First-principles data

Crystal	Symmetry	Case	Functional	Density of states within about 0.4 eV of the Fermi energy [states/eV per atom]
MoAlSi	P3212	-	DFT-PBE	0.452
WHf₃Se₈	Pmm2	arsenic at the selenium position (AsSe) (site 4 of 4), 1 in 16	r²SCAN+rVV10	0.367